First-principles data

A neutral Ga vacancy in LaGa2Ge2 (P-3m1) (30-atom cell, from the pure elements) was studied in r²SCAN+D3(BJ) (remark: doubtful: it includes the strain energy of another functional's geometry), where its formation enthalpy equals 0.78 eV.

Neutral antisite Te on the S sublattice in orthorhombic Cd₄SSe₂Te (Amm2, #38) (32-atom cell, from the pure elements) was studied in TM (remark: doubtful: it includes the strain energy of another functional's geometry), where its formation enthalpy equals 0.36 eV.

Within r²SCAN+D3(BJ), neutral H at an interstitial site in trigonal Hf₃S₄Te₂ (P-3m1, #164) (36-atom cell, from the pure elements) is found to have a formation enthalpy of 1.01 eV.

Within r²SCAN+rVV10, neutral antisite Nb on the Si sublattice in tetragonal NbNi₂Si₂ (I4/mmm, #139) (25-atom cell, from the pure elements) is found to have a formation enthalpy of 3.81 eV.

Within r²SCAN+SOC, a neutral Si vacancy in RuAl6Si2 (P31m) (27-atom cell, from the pure elements) is found to have a formation enthalpy of 1.40 eV.

A neutral Ti vacancy (next to 8 Ti) in Ti4Rh3 (R-3) (28-atom cell, Rh-rich) was studied in DFT (PBEsol), where its formation enthalpy equals 0.05 eV.

Within AM05, a neutral H interstitial in VNbCSn (P-3m1) (32-atom cell, from the pure elements) (remark: doubtful: it includes the strain energy of another functional's geometry) is found to have a formation enthalpy of 0.65 eV.

A neutral F vacancy in tetragonal potassium tetrafluoropalladate(II) (K₂PdF₄) (P4/mmm, #123) (28-atom cell, from the pure elements) was studied in DFT (PBEsol), where its formation enthalpy equals 4.04 eV.

Within r2SCAN meta-GGA, a neutral F vacancy (site 1 of 6) in triclinic NaCuZr₂F₁₁ (P-1, #2) (30-atom cell, from the pure elements) is found to have a formation enthalpy of 4.11 eV.

Within r2SCAN meta-GGA, a neutral Zn vacancy (site 2 of 3) in tetragonal Y₂AgZn₄Al₃ (P-4m2, #115) (30-atom cell, from the pure elements) (remark: doubtful) is found to have a formation enthalpy of 1.07 eV.

Within PET-OMat-S (machine-learned potential), a neutral Hf vacancy (site 1 of 2) in rhombohedral Hf₄InTe₈ (R-3m, #166) (26-atom cell, from the pure elements) is found to have a formation enthalpy of 2.31 eV.

A neutral Sc vacancy (4-fold site) in monoclinic Sc₄BiS₂ (P2₁/m, #11) (28-atom cell, from the pure elements) was studied in PET-OMat-S (machine-learned potential), where its formation enthalpy equals 1.43 eV.

Neutral antisite Ta on the Fe sublattice in cubic TiTaFeCo (F-43m, #216) (32-atom cell, from the pure elements) was studied in SevenNet-0 (machine-learned potential), where its formation enthalpy equals 1.56 eV.

A neutral Na vacancy in orthorhombic NaAgO (Cmme, #67) (24-atom cell, from the pure elements) was studied in HSE06 hybrid DFT (remark: doubtful: it includes the strain energy of another functional's geometry), where its formation enthalpy equals 3.05 eV.

Neutral antisite W on the Mo sublattice in tetragonal W₂MoGe₂Si₄ (I4mm, #107) (36-atom cell, from the pure elements) was studied in r2SCAN meta-GGA, where its formation enthalpy equals 0.57 eV.

Neutral antisite Ge on the Zn sublattice (4-fold site) in monoclinic Zn₂GeSiN₄ (Pm, #6) (32-atom cell, from the pure elements) was studied in optB88-vdW (remark: doubtful: it includes the strain energy of another functional's geometry), where its formation enthalpy equals 2.59 eV.